Calculated properties

| Crystal | Space group | System | Functional | Remark | Result |
|---|---|---|---|---|---|
| α-Al2O3 | R-3c | La–Zr defect pair (La_Al–Zr_Al), charge 0, spin 1/2, about C3 symmetry, nucleus: O with 3 Al at 1.83 to 1.98 Å and 1 Zr at 2.08 Å, 2.08 Å from the atom with the most spin, mean of 3 alike | HSE06 | - | Fermi contact hyperfine coupling a_iso of ¹⁷O 0.43 MHz; axial component of the ¹⁷O hyperfine tensor, (A∥ − A_iso)/2 -2.71 MHz; electric quadrupole interaction constant eQV_zz/h of O-17 2.69 MHz; electric field gradient asymmetry parameter 0.88; ∫(ρ↑ − ρ↓) dV over the atom's Voronoi cell 0.032 electrons; p contribution to the site's PAW-sphere spin magnetisation 0.006 electrons |
| monoclinic ZrO2 | P21/c | C–La defect pair (C_O–La_Zr), charge 0, spin 1/2, on the O site with 4 Zr at a mean 2.21 Å, about C1 symmetry, nucleus: O with 4 Zr at 2.13 to 2.39 Å, 2.63 Å from the atom with the most spin | DD-PBE0 on HSE06 geometries | - | Fermi contact hyperfine coupling a_iso of ¹⁷O -10.2 MHz; axial component of the ¹⁷O hyperfine tensor, (A∥ − A_iso)/2 -3.91 MHz; electric quadrupole interaction constant eQV_zz/h of O-17 -1.31 MHz; ∫(ρ↑ − ρ↓) dV over the atom's Voronoi cell 0.025 electrons |
| HfZrO4 | Pc | Sc on Hf's site next to Si on Hf's site, polar orthorhombic phase, Hf and Zr in alternate (001) planes, charge 0, spin 1/2, about C1 symmetry, nucleus: O with 1 Sc at 2.04 Å, 1 Zr at 2.10 Å and 1 Hf at 2.17 Å, 2.93 Å from the atom with the most spin | r2SCAN on HSE06 geometries | a lower, rearranged state exists; in a test radical the isotropic part was over 25% off the all-electron value | Fermi contact hyperfine coupling a_iso of ¹⁷O -6.21 MHz; axial component of the ¹⁷O hyperfine tensor, (A∥ − A_iso)/2 -4.65 MHz |
| HfO2 | Pca21 | Y on Hf's site next to Zr on Hf's site, charge +1, spin 1, about C1 symmetry, nucleus: O with 2 Hf at 2.10 to 2.14 Å, 1 O at 2.31 Å and 1 Y at 2.37 Å, 4.39 Å from the atom with the most spin | PBEsol on HSE06 geometries | the electron may be partly the host's own | Fermi contact hyperfine coupling a_iso of ¹⁷O -14.4 MHz; axial component of the ¹⁷O hyperfine tensor, (A∥ − A_iso)/2 -33.2 MHz; electric quadrupole interaction constant eQV_zz/h of O-17 -6.50 MHz; ∫(ρ↑ − ρ↓) dV over the atom's Voronoi cell 0.436 electrons |
| monoclinic Ga2O3 | - | Ti–O defect pair (Ti_Ga–O_i), charge 0, spin 1/2, on the Ga site with 6 O at a mean 2.00 Å, about C1 symmetry, nucleus: O with 2 Ga at 1.88 to 1.94 Å, 1 Ti at 1.95 Å and 1 O at 1.97 Å, 1.97 Å from the atom with the most spin | DD-PBE0 on HSE06 geometries | this charge is never the stable one | Fermi contact hyperfine coupling a_iso of ¹⁷O -62.5 MHz; axial component of the ¹⁷O hyperfine tensor, (A∥ − A_iso)/2 -54.7 MHz; electric quadrupole interaction constant eQV_zz/h of O-17 -2.25 MHz; ∫(ρ↑ − ρ↓) dV over the atom's Voronoi cell 0.307 electrons |
| α-quartz SiO2 | - | Ge–Li defect pair (Ge_Si–Li_i), charge 0, spin 1/2, about C1 symmetry, nucleus: O with 1 Si at 1.61 Å, 1 Li at 1.87 Å and 1 Ge at 1.88 Å, 1.88 Å from the atom with the most spin | DD-PBE0 on HSE06 geometries | this charge is never the stable one | Fermi contact hyperfine coupling a_iso of ¹⁷O -21.7 MHz; axial component of the ¹⁷O hyperfine tensor, (A∥ − A_iso)/2 -1.83 MHz; electric quadrupole interaction constant eQV_zz/h of O-17 -5.77 MHz; ∫(ρ↑ − ρ↓) dV over the atom's Voronoi cell 0.010 electrons |
| hexagonal La2O3 | P-3m1 | Al–Zr defect pair (Al_La–Zr_La), charge 0, spin 1/2, about Cs symmetry, nucleus: O with 1 Zr at 2.05 Å and 3 La at 2.40 to 2.46 Å, 2.05 Å from the atom with the most spin, mean of 2 alike | PBEsol on HSE06 geometries | this charge is never the stable one | Fermi contact hyperfine coupling a_iso of ¹⁷O -1.05 MHz; axial component of the ¹⁷O hyperfine tensor, (A∥ − A_iso)/2 -3.77 MHz; electric quadrupole interaction constant eQV_zz/h of O-17 -0.54 MHz; ∫(ρ↑ − ρ↓) dV over the atom's Voronoi cell 0.058 electrons |
| periclase (MgO) | - | F–Ti defect pair (F_O–Ti_Mg), charge 0, spin 3/2, about Cs symmetry, nucleus: O with 6 Mg at 2.09 to 2.14 Å, 4.58 Å from the atom with the most spin, mean of 2 alike | r2SCAN on HSE06 geometries | in a test radical the isotropic part was over 25% off the all-electron value | Fermi contact hyperfine coupling a_iso of ¹⁷O -1.98 MHz; axial component of the ¹⁷O hyperfine tensor, (A∥ − A_iso)/2 -0.16 MHz |